Compound, System, Method, Remark, Result
AlN(0001) with 3/4 ML of F (1 ML = one per top-layer Al atom), "S atom (bonded to 2 H, and to Al of the surface; donating 2 H bonds to F) of intact adsorbed H2S, surface coverage 1.00 nm⁻²", r²SCAN+rVV10, the slab has an unscreened polarization field; a bond of the surface opens, bond length S-H 1.36 Å; bond length S-Al (to the surface) 2.38 Å; shortest hydrogen-bond length from H to its acceptor (donated to F) 1.94 Å; height above the adsorbate-free surface's top heavy atom 0.6 Å
adsorbate-free (100) surface of Si0.5Ge0.5 with p(2×2)-ordered tilted dimers, "S atom (bonded to H and C, and to Si of the surface) of intact adsorbed EtSH, surface coverage 0.82 nm⁻²", r²SCAN+rVV10, one random arrangement of the alloy, bond length S-H 1.37 Å; bond length S-C 1.83 Å; bond length S-Si (to the surface) 2.31 Å; height above the adsorbate-free surface's top heavy atom 1.5 Å